First-principles data

[r2SCAN] W on In's site with added H near the interface of amorphous Al2O3 on bixbyite In2O3(001), 0.9 Å into the bixbyite In2O3 from interface 1 (remark: one site in one model; one charge is only metastable; the passivant doesn't stay bonded at the defect; its depth differs with its charge; the same calculation in HSE06 missed its lab check): ε(+4/+3) relative to the valence band maximum of bixbyite In2O3 = 1.79 eV, ε(+3/+2) relative to the valence band maximum of bixbyite In2O3 = 2.87 eV, ε(+3/+1) relative to the valence band maximum of bixbyite In2O3 = 2.49 eV, ε(+2/+1) relative to the valence band maximum of bixbyite In2O3 = 2.10 eV